Co8Y3 (space group #229) by r²SCAN with spin–orbit coupling -> spin magnetisation 0.82 T
ZnMn6Ge6 (space group #191) by r²SCAN with spin–orbit coupling -> spin magnetisation 0.91 T
Zr2FeCo (space group Fm-3m) by r²SCAN with spin–orbit coupling -> spin magnetisation 0.22 T
CaLa3N4 (space group Pm-3m) by r²SCAN with spin–orbit coupling -> spin magnetisation 0.07 T
CaEuO2H2Cl2 (space group #156) by r²SCAN with spin–orbit coupling -> spin magnetisation 0.60 T
Mn7Zr4Ge6 (space group #229) by r²SCAN with spin–orbit coupling -> spin magnetisation 0.59 T
Ni20Fe3B6 (space group #225) by r²SCAN with spin–orbit coupling -> spin magnetisation 0.60 T
AlCo2Y2 (space group #71) by r²SCAN with spin–orbit coupling -> spin magnetisation 0.28 T
V4MnCuO12 (space group #5) by r²SCAN with spin–orbit coupling -> spin magnetisation 0.19 T
MoK2F6 (space group #164) by r²SCAN with spin–orbit coupling -> spin magnetisation 0.17 T
MnNi5Ge (space group P4/mmm) by r²SCAN with spin–orbit coupling -> spin magnetisation 0.71 T
Ga2Co3V3 (space group #224) by r²SCAN with spin–orbit coupling -> spin magnetisation 0.32 T